monoclinic magnesium zinc cadmium oxide Mg₉ZnCd₂O₁₂ (space group C2/m)
functional: GGA-PBE
orientationally averaged effective hole mass (harmonic average): 1.030 m₀
mixing energy relative to Mg₃ZnO₄ and Mg₃CdO₄ in the R3̄m structure: 10.79 meV/atom